DFT results

Formula  Symmetry  Case  Theory  Remark  Result
ZrO$_{2}$:Ge (9.38 cat%) in the monoclinic P21/c phase  -  stress-free, one quasi-random Zr29Ge3O64 cell  hybrid DFT (HSE06)  not checked against measurements  smallest of the three pseudocubic lattice parameters 5.116 angstrom; intermediate pseudocubic lattice parameter 5.123 angstrom; maximum pseudocubic lattice parameter 5.368 angstrom
1T-HfS$_{2}$ monolayer, free-standing, with adjacent upper-face and lower-face S vacancies at minimum separation and one Ni atom  -  -  HSE06+rVV10 on r2SCAN+rVV10 geometries  not checked against measurements  through-plane migration barrier across the sheet from the landing site 1.52 eV
solid In(hfac)(Me)2  -  molecular crystal, space group I41/a, 8 formula units per primitive cell, an ordered model of a disordered crystal  r2SCAN+rVV10//rev-vdW-DF2  the same calculation in rev-vdW-DF2 missed its lab check on differences between like compounds; melting and decomposition are ignored; the volume may be wrong, to judge by measurements; a free molecule has an imaginary mode  log10 VP (Pa, -50 °C) -5.7; log10 VP (Pa, 0 °C) -1.3; log10 VP (Pa, 25 °C) 0.3; log10 VP (Pa, 50 °C) 1.7; T$_{sub}$(P$_{vap}$ = 1 Torr) 333 K
molybdenum  Im-3m  freestanding (111) thin film (t = 0.73 nm), 8 atomic layers, with 5.8 N atoms/nm² adsorbed in an ordered layer on the top face, 300 K, current along [1-21]  RPBE on rescaled r2SCAN geometries  not checked against measurements  Sharvin conductance per unit width 4.04 G₀/nm; ballistic conductance normalised to cross-sectional area 0.427 ×10¹⁵ S/m²; ballistic conductance per unit area relative to bulk 0.353; σ/σ$_{bulk}$ in the constant relaxation time approximation with τ = τ$_{bulk}$ 0.114; ballistic conductance relative to the clean film along the same crystal direction 0.561
gaseous OsI4  -  name: osmium tetraiodide  B2GP-PLYP-D3(BJ)//ωB97X-D3(BJ)  not checked against measurements; spin-contaminated; probably a little low, as the bonds to iodine come out too short  vertical electron affinity 2.39 eV
a free-standing (100) film of 10 cation layers cut from tetragonal (P42/nmc) ZrO2  -  indexed on a 3.6 × 3.6 × 5.2 Å cell, bare  r2SCAN+rVV10  not checked against measurements; it may have no barrier to the lower form; only metastable  mean d(M–O_2c) at the surface 2.06 angstrom; Bader partial charge averaged over surface oxygen atoms bridging 2 cations -1.26 e; mean d(M–O_3c) at the surface 2.17 angstrom; Bader partial charge averaged over surface oxygen atoms bridging 3 cations -1.31 e
bixbyite In2O3  Ia-3  N on O's site next to N on O's site, charge +1, spin 1/2, about C2 symmetry, nucleus: In with 4 O at 2.12 to 2.16 Å and 2 N at 2.22 Å, 2.22 Å from the atom with the most spin  r2SCAN on HSE06 geometries  -  indium-115 quadrupole coupling constant eQV_zz/h -90.3 MHz; Voronoi spin population of the atom 0.017 electrons
zinc-blende SiGe  F-43m  Ga on Si's site next to interstitial H, an ordered alloy, charge 0, Cs symmetry, local vibrational mode: the 3rd highest of 4 found about its light atoms, mostly of atoms other than the defect's H, in a phonon gap  HSE06 at r2SCAN's lattice  its lab check passed, but had no case like this  vibrational wavenumber in the harmonic approximation using a cell with 64 sites and a single k point 296 1/cm
α-quartz silica  -  sulfur at the oxygen position, net spin 1 μB at charge +1 and 0 μB at charge 0  DD-r2SCAN  -  ε(0/+) − E$_{v}$ 3.22 eV; donor ionization energy (0/+) 7.36 eV
Pd$_{7}$Ga$_{3}$  C2/m  r2SCAN structure, axes b < c < a  r2SCAN + Boltzmann transport with a constant mean free path  not checked against measurements  orbital contribution to the transverse MR ratio (3-axis avg., B·λ = 100 T·nm) 2.4 %; orbital contribution to the transverse MR ratio (3-axis avg., B·λ = 1000 T·nm) 56 %; longitudinal orbital MR (three-axis average, field × mean free path = 100 T nm) 1.3 %; longitudinal orbital MR (three-axis average, field × mean free path = 1000 T nm) 29 %
gaseous Si(iPr)4  -  -  PBE0-D3(BJ)  -  d(Si-C), centre to ligand 1.904 angstrom; partial charge on the central Si from IAO population analysis 1.06 e; atoms-in-molecules (AIM) charge of the central Si atom 2.77 e
polar orthorhombic (Pca21) Hf$_{0.5}$Zr$_{0.5}$O$_{2}$ with Ge on 6.25% of the cation sites  -  (001) film at 0% biaxial strain, one quasi-random Hf15Zr15Ge2O64 cell, uniform polarization reversal with the polar and spacer layers swapping roles  DFT (LDA)  not checked against measurements  ferroelectric switching energy barrier 31.8 meV per formula unit; energy of the polarization-reversed state with respect to the starting state, for a fixed dopant arrangement 0.0 meV per formula unit; P$_{sp}$ (half the switching charge along c) 48.6 μC/cm²
anatase-phase TiO$_{2}$(101) slab, bare at the start, after O → 2 F replacement at 2.6 O sites per nm²  -  1.16 nm² cell  r2SCAN+rVV10  from a provisional projection  mean ICOHP per F–Ti bond, added F with 2 Ti neighbours -3.25 eV; ICOBI-derived mean bond order of F–Ti bonds formed by added F having 2 Ti in the first coordination shell 0.40
Si(111), with one H on each top Si atom  -  etch step (*Si)3SiBr + Br(g) → (*Si)2SiBr2 + *Si• (Br• breaking the Si-Si back bond), 1.15 nm² cell  HSE06-D3(BJ)//r2SCAN+rVV10  not checked against measurements; without the halogen atom's spin-orbit coupling  energy of adsorption before the reaction step (negative if bound) -0.42 eV
diamond-cubic germanium  Fd-3m  substitutional manganese dopant, in its lowest form at each charge  hybrid DFT (HSE06)  -  algebraically smallest eigenvalue of P$_{ij}$, the elastic dipole tensor, in the 0 charge state (positive if the crystal expands) -0.3 eV; intermediate eigenvalue of the elastic dipole tensor in charge state 0 (positive for lattice expansion) 0.5 eV; largest eigenvalue of the defect force-dipole tensor at charge 0 (positive when the defect expands the lattice) 7.4 eV
surface reaction SiH$_{4}$_ads → SiH$_{3}$_ads + H_ads on NiSi(111), Ni/Si termination  -  -  harmonic transition-state theory on rev-vdW-DF2  this method missed its lab check on barriers; the saddle is mainly another motion than the bond's breaking  log10 of the forward rate constant in s⁻¹ at 200 °C 9.3; log10 of the forward rate constant in s⁻¹ at 300 °C 9.7; log10 of the forward rate constant in s⁻¹ at 400 °C 9.9; log10(k$_{rev}$/s⁻¹) at 300 °C, per site at unit coverages 0.3; log10 of the reaction probability per incident gas molecule at 300 °C -1.9
CH$_{3}$N(CH$_{3}$)CHC(CH$_{3}$)(O)O on the (111) surface of copper  -  -  optB88-vdW//rev-vdW-DF2  the same calculation in rev-vdW-DF2 missed its lab check  ΔE$_{f}$ [CH$_{4}$(g)/NH$_{3}$(g)/H$_{2}$O(g)/H$_{2}$(g) reference] 5.47 eV
gaseous PHF2  -  name: difluorophosphine  ωB97X-D3(BJ)  -  P–H separation 1.428 angstrom; P–F interatomic distance (central atom to ligand) 1.591 angstrom; θ(F–P–F) 99 °; min ∠F-P-H 95 °; ∠(F–P–H)_max 96 °
Cu in place of one Ru atom 3.9 Å below the stepped Ru(10-15) surface  -  -  rev-vdW-DF2  -  height of Cu relative to the top atomic plane of the clean surface -3.88 angstrom; off-site displacement of Cu 0.01 angstrom; distance between Cu and the closest Ru atom 2.65 angstrom; Bader charge on Cu 0.07 e; maximum relaxation distance of any host atom 0.03 angstrom
(10-14)-oriented MgCl$_{2}$ surface  -  reaction Mg(acac)* + Cl* + Hacac(g) → Mg(acac)2* + HCl(g) at a top Mg atom (originally bonded to 5 Cl), 1.56 nm² cell  HSE06-D3(BJ)//r2SCAN+rVV10  not checked against measurements  ΔE$_{uptake}$ of the ligand -0.18 eV
gas-phase ion-pair formation e⁻ + ZrCl2(NMe2) → ZrCl(NMe2)⁺ + Cl⁻ + e⁻  -  -  ωB97M-V//ωB97X-D3(BJ)  not checked against measurements  thermochemical onset at 0 K 8.03 eV
O vacancy near the interface of amorphous Al$_{2}$O$_{3}$ on the (001) surface of bixbyite In$_{2}$O$_{3}$  -  7.2 Å into the bixbyite In2O3 from interface 2, total charge 0, reaction: the O vacancy + H2 → 2 H on its cations  r2SCAN + harmonic transition-state theory  one path at one site in one model; an end point may not be fully relaxed; only H's modes are counted; no tunnelling; not checked against measurements  reverse H/D kinetic isotope effect at 125 °C 2.3; reverse H/D kinetic isotope effect at 400 °C 1.7
am-InGaZnO$_{4}$ with a surface OH concentration of 6.9 per nm²  -  C atom (bonded to 3 H and N; one of 8 alike) of intact adsorbed Sn(NMe2)4, coverage 0.86 per nm²  r2SCAN on r2SCAN+rVV10 geometries  one small patch, and a learned potential made the glass; the surface is metastable, as it has a lower form; at best metastable, as a reacted form is lower  ground-state QTAIM charge of C 0.32 e; q$_{Bader}$(C) with the core hole (hole charge included) -0.82 e; increase in the adsorbate's Bader electron population with the core hole (an overestimate of the charge transfer) 0.14; range of initial-state C 1s core-level shifts among like atoms (max − min) 0.51 eV
tungsten mononitride  Pm-3m  manganese at the tungsten position  RPBE on r2SCAN geometries  -  Mn site moment, m(Mn) 1.63 μ_B
gas-phase Pb(OH)$_{3}$⁺ production via e⁻ + Pb(OH)$_{4}$ → Pb(OH)$_{3}$⁺ + OH + 2e⁻  -  -  r2SCAN-D4//ωB97X-D3(BJ)  not checked against measurements  thermochemical onset at 0 K 11.07 eV
gaseous MoMeF5  -  name: pentafluoro(methyl)molybdenum  ωB97M-V//ωB97X-D3(BJ)  -  energy change of the cation on relaxation from the neutral geometry (with rearrangement) -3.61 eV; energy of the optimised anion relative to the vertically formed anion -0.52 eV
ferroelectric t-PbTiO$_{3}$(001) (P4mm) between (001)-oriented platinum plates with no voltage across them  -  17 cation planes thick, ending in TiO2, fcc Pt strained to fit the film, abrupt single-domain model, with Sn in place of all the outermost cations at its top interface, at the top electrode  LDA on r2SCAN+rVV10 geometries  the same calculation in r2SCAN+rVV10 missed its lab check; carriers spilled into the film in r2SCAN+rVV10, so barriers and fields reflect a pinned band edge, not the interface; includes any change in the interface's bonding  change in the interfacial barrier E$_{C}$ − E$_{F}$ on ferroelectric switching (P away from minus toward the electrode) -1.46 eV
reaction MoH2Cp2* + H* → MoHCp2* + H2* on Si-terminated Mo3Si(110)  -  -  harmonic transition-state theory on rev-vdW-DF2  this method missed its lab check on barriers  log10 of the forward rate constant in s⁻¹ at 200 °C, per site at unit coverages 11.3; log10 of the forward rate constant in s⁻¹ at 300 °C, per site at unit coverages 11.7; log10 of the forward rate constant in s⁻¹ at 400 °C, per site at unit coverages 12.0; log10(k$_{rev}$/s⁻¹) at 300 °C, per site at unit coverages 9.4
the gas-phase protolysis RhCl3 + HI → RhCl2I + HCl  -  -  ωB97X-D3(BJ)  -  length of the reacting H–I bond in the second reactant 1.61 angstrom; H–I Mayer bond order in the second reactant (reacting bond) 0.99
layered hexagonal phase of Al$_{0.75}$Sc$_{0.25}$N with a lanthanum cation fraction of 8.33%, constrained to stay flat  -  stress-free, one quasi-random Al32Sc12La4N48 cell  DFT (LDA)  not checked against measurements  energy relative to the wurtzite phase 132.8 meV per formula unit
neutral Ar atom interacting with a neutral Ti atom in vacuum  -  lowest electronic state found, classical scattering by the repulsive part of the potential, by centre-of-mass energy  scalar-relativistic CCSD(T)  not checked against measurements; less sure, as one determinant describes the pair poorly  momentum-transport cross section for collisions at 1000 eV 0.943 Å²; momentum-transport cross section for collisions at 3000 eV 0.421 Å²
the gas-phase reaction AlMeCl2(CO) → AlMeCl2 + CO  -  -  a collision-limit estimate on CCSD(T)//PBE0-D3(BJ)  not checked against measurements; at the collision or kT/h limit  upper-limit estimate of log10(k$_{∞}$ / s⁻¹) at T = 200 °C 13.0; upper-limit estimate of log10(k$_{∞}$ / s⁻¹) at T = 300 °C 13.1